Simulation summary

| Compound | Case | Functional | Remark | Energy of the reaction's starting structure, taking the isolated uncharged passivated site plus H2O in vacuum as zero [eV] | Energy of the activated complex (ref. charge-neutral passivated site alone and free H2O) [eV] | Final-state energy relative to the isolated neutral passivated site and gas-phase H2O [eV] |
|---|---|---|---|---|---|---|
| near-interface Ge dangling bond with two Si and one Ge back-bonds at SiO2 on strain-relaxed Si0.5Ge0.5(001) | 1.4 Å into the Si0.5Ge0.5 from interface 1, total charge 0, reaction: Ge-F + H2O → Ge-OH + HF | RPBE | one path at one site in one model; not checked against measurements | 0.48 | 1.38 | 0.72 |